Computed values

When randomly placed Al atoms on Ti sites in Al3Ti (I4/mmm) (D022 structure, 12.0 per 100 lattice sites, or 48% of the Ti sites) is calculated with PBEsol (remark: a cell changed shape, which a film might not allow), the typical nearest-neighbor distance d(Ti–Ti) is 3.86 angstrom, the typical distance d(Ti–Al) to the closest Al atom is 2.74 angstrom and the typical nearest-neighbor distance d(Al–Al) is 2.77 angstrom.